1. ScZnAg2 (P4mm), at the lattice parameters of ScAuAg2: r²SCAN density of states within about 0.2 eV of the Fermi level 0.587 states/eV per atom, mean Fermi velocity 4.363 10⁵ m/s, Drude plasma energy (mean over directions) 4.672 eV, Drude plasma energy (in the basal plane) 4.599 eV, Drude plasma energy (along c) 4.815 eV, resistivity times mean free path, ρλ (mean over directions) 11.92 10⁻¹⁶ Ω m²
2. ordered Hf0.75Ti0.25N (Pmm2): r²SCAN density of states within about 0.2 eV of the Fermi level 0.287 states/eV per atom
3. MoIr (P4/mmm): AM05 density of states within about 0.2 eV of the Fermi level 0.516 states/eV per atom, mean Fermi velocity 7.320 10⁵ m/s
4. MoZn5 (Cmmm): BLYP density of states within about 0.2 eV of the Fermi level 0.358 states/eV per atom
5. Mo2RhNi (Pmmm): r²SCAN density of states within about 0.2 eV of the Fermi level 0.760 states/eV per atom, mean Fermi velocity 3.586 10⁵ m/s, Drude plasma energy (mean over directions) 5.361 eV, resistivity times mean free path, ρλ (mean over directions) 9.306 10⁻¹⁶ Ω m²
6. NbCo4Al (F-43m), +0.75% [001] uniaxial strain: WC density of states within about 0.2 eV of the Fermi level 1.245 states/eV per atom
7. Ag2Cu3Zn (P4/mmm): v2-sregTM density of states within about 0.2 eV of the Fermi level 0.295 states/eV per atom
8. Sc2ZnAl3 (R-3m), +1.5% biaxial strain parallel to (0001), zero out-of-plane strain: HSE06 density of states within about 0.2 eV of the Fermi level 0.562 states/eV per atom, energy relative to the unstrained cell 5.579 meV/atom, mean in-plane stress, positive in tension 3.213 GPa
9. kotulskite (palladium monotelluride), +1.2% [1-100] uniaxial strain: v2-sregTM density of states within about 0.2 eV of the Fermi level 0.530 states/eV per atom, mean Fermi velocity 5.575 10⁵ m/s
10. NiCu4 (I4/m), at the lattice parameters of TiCu4: HSE06 density of states within about 0.2 eV of the Fermi level 0.306 states/eV per atom
11. BaNiS3 (P63/mmc): PBEsol density of states within about 0.2 eV of the Fermi level 0.334 states/eV per atom
12. MnCoIrSn (Pmmm): r²SCAN (remark: doubtful: it relaxed to a cell whose proportions differ from the given one's by over 8%) density of states within about 0.2 eV of the Fermi level 0.375 states/eV per atom, mean Fermi velocity 3.868 10⁵ m/s, spin polarisation near the Fermi level 29.38 %, shear modulus (Hill average) 70.93 GPa, Young's modulus (Hill average) 187.0 GPa, largest spin moment on one atom 3.771 μB
13. Ti2N2Se (P-3m1), at the lattice parameters of Zr2N2Se: r²SCAN density of states within about 0.2 eV of the Fermi level 0.232 states/eV per atom
14. Ba2AuCu (Fm-3m): AM05 density of states within about 0.2 eV of the Fermi level 0.917 states/eV per atom, shear modulus (Hill average) 14.44 GPa, Young's modulus (Hill average) 37.45 GPa, elastic constant C11 50.86 GPa, elastic constant C12 20.61 GPa, elastic constant C44 14.00 GPa
15. MgAuZn (Pm): WC density of states within about 0.2 eV of the Fermi level 0.298 states/eV per atom
16. Pt2AuLi3 (P4/mmm), P = 3 GPa: r²SCAN density of states within about 0.2 eV of the Fermi level 0.279 states/eV per atom